r2SCAN on r2SCAN+rVV10 geometries gives intact adsorbed Hf(NEtMe)4 on (101) surface of α-cristobalite SiO2 with a single-silanol density of 4.9 nm⁻² (adsorbate coverage of 0.61 per nm²) (remark: at best metastable, as a reacted form is lower) a ΔE_vac (adsorbate-covered minus adsorbate-free surface) of -0.52 eV. LAK on r2SCAN geometries predicts that an O atom (of a hydroxyl; neighbours Ga at 1.86 Å (which has 5 O), In at 2.17 Å (6 O); H at 1.035 Å; 1.03 Å from the defect) at interstitial H (charge +1; as a hydroxyl; nearest metals Ga at 2.3 Å, Zn at 2.6 Å, In at 2.8 Å, In at 2.9 Å and In at 3.0 Å) in InGaZnO4 with an amorphous structure (remark: such values missed their lab check; a learned potential made the glass; includes a lasting rearrangement of the glass; the sign means little, as η is near 1) has an oxygen-17 quadrupolar coupling C_Q of 3.58 MHz and an EFG asymmetry parameter η of 0.96. DFT-PBEsol gives interstitial In (In_i) diffusion in monoclinic HfO2 (path: the lowest for long-range travel within one plane, charge +3) (remark: not checked against measurements) a migration barrier of 2.36 eV. optB88-vdW//rev-vdW-DF2 gives Ru(cymene) adsorbed on Ru(10-15) (cymene: p-cymene) (remark: the same calculation in rev-vdW-DF2 missed its lab check) a ΔE_f (vs. Ru(s), CH4(g), H2(g)) of 5.98 eV. LAK on r2SCAN geometries predicts that an O atom (bonded to 1 In and 2 Ga; to 2 In and 2 Ga without the defect; 3.96 Å from the defect) at an O vacancy (charge +2; the missing O was bonded to 1 In and 2 Ga; nearest metals In at 2.1 Å, Ga at 2.2 Å, Ga at 2.3 Å, Ga at 2.7 Å and Ga at 3.2 Å) in amorphous In-Ga-O with In:Ga = 1:1 (remark: such values missed their lab check; a learned potential made the glass; includes a lasting rearrangement of the glass) has an oxygen-17 quadrupolar coupling C_Q of 4.44 MHz.